crystal & case & functional & remark & initial-state Ga 1s core-level binding energy shift relative to the Ga average in the defect-free film [eV] & initial-state Ga 1s core-level shift (CLS) from the same atom's binding energy in the pristine structure [eV] \\
\hline
low-density amorphous InGaZnO$_4$ (5.24 g/cm³) & Ga atom (bonded to 4 O; 3.69 Å from the defect) at an O vacancy holding two H (charge +2; as one H on metal and a hydroxyl; the missing O was bonded to 2 Ga and 2 Zn; nearest metals Ga at 1.8 Å, Ga at 1.9 Å, Zn at 2.6 Å, Zn at 3.4 Å and Zn at 3.6 Å) & r2SCAN & not checked against measurements; a learned potential made the glass; includes a lasting rearrangement of the glass; without the cell's charged background, about 0.2 eV higher per unit of positive charge; with the core hole its sign may differ & 0.02 & 0.08 \\